r2SCAN on r2SCAN+rVV10 geometries predicts that a surface Hf atom (bonded to 6 O, and to N of the adsorbate; 0.9 Å below the adsorbate-free surface's top heavy atom) beside the adsorbed product of the step O-H* + Ta(NtBu)(NEt2)3 → O-Ta(NtBu)(NEt2)2* + HNEt2 on hydroxylated m-HfO<sub>2</sub>(001) slab with 7.6 bridge-bonded OH per nm² of surface (areal coverage of 0.95 per square nanometer) (remark: the product may have lower forms) has a ground-state q<sub>Bader</sub>(Hf) of 2.63 e and a QTAIM charge of Hf in the presence of the core hole, including the hole's charge of 2.74 e.